Calculated properties

Within r2SCAN+rVV10, monoclinic K₃CeY₂Se₆ [C2/m] is found to have a Se 4p electron count per atom (filled states) of 4.9 and a band center ε_4p − E_VBM of occupied Se states of -2.83 eV.